DFT results

- Mg2Cd2SeS3 [P1]: HSE06 computed energy band gap 2.7 eV
- LuO5SSbZn2 [P1, #1]: PBEsol aggregate shear-wave velocity V_S 2.873 km s⁻¹, Debye temperature from elastic constants 408.1 K
- CGeSi [P3m1, #156]: r2SCAN softest optical mode frequency at q = 0 (negative if unstable) 93.91 cm^-1
- Hg5S4Te [I-4, #82]: PET-OMat-S+D3(BJ) (machine-learned potential) shear modulus (VRH average) 13.46 GPa, Hill-averaged Young's modulus 37.10 GPa, C11 64.76 GPa, C12 40.07 GPa, C13 45.86 GPa, C33 61.88 GPa
- CSi7 [R3m, #160]: SevenNet-0 (machine-learned potential) volume per atom 18 Å3/atom
- Co-Bi compound CoBi [P63/mmc, #194]: PET-OMAD-S (machine-learned potential) (remark: without LO-TO splitting) highest Γ-point phonon frequency 223 cm^-1
- L10 PdCu [P4/mmm]: AM05 softest optical mode frequency at q = 0 (negative if unstable) 230.4 cm^-1
- ClI4Rb5 [Immm, #71]: RS-DDH computed energy band gap 6.4 eV